DFT results

## In4TeSeS2 [Pm], sheet, 2 layers
r²SCAN+D3(BJ) results
electron effective mass: 0.21 m_e

## orthorhombic MgSiN2
DFT (PBEsol) results
formation energy: -1.31 eV/atom

## orthorhombic TaCo3Al2 [Pmma]
DFT (PBE) results
magnetic moment: 0.31 μB/atom

## hexagonal Fe2SeTe [P-6m2], (11-20) surface, 5.8 Å film
DFT (PBE) results
remark: doubtful: it includes the strain energy of another functional's geometry
surface energy: 0.98 J/m2

## BaH2 [Pnma], (001) surface, 7.8 Å film
HSEsol results
electron affinity: 0.85 eV

## SnHgSeTe [R3m], sheet, 1 layer
PBE+D3(BJ) results
remark: doubtful
ionization potential: 4.67 eV

## cubic Mg2Ge, (111) surface, 14.7 Å film
SCAN results
calculated band gap: 0.66 eV
experiment: bulk Mg2Ge (antifluorite, Fm-3m): band gap 0.54 eV (298 K)

## rutile (TiO2), (110) surface, 16.1 Å film
Buckingham (force field) results
surface energy: 1.79 J/m2
experiment: TiO2 (rutile, P42/mnm): mean surface energy 2.2 J/m² (anhydrous surface)